First-principles data

| compound | symmetry | system | theory | remark | result |
|---|---|---|---|---|---|
| SnGe11Si2 | R3m, #160 | under 2 GPa | r2SCAN | doubtful: the gap is so narrow that the bands may be crossed or inverted | calculated E_gap 0.1 eV |
| tellurite (TeO2) | - | (001) plane strained biaxially by -4.5%, remaining dimensions unchanged | AK13 | - | reciprocal of the direction-averaged inverse hole effective mass 0.992 m_0 |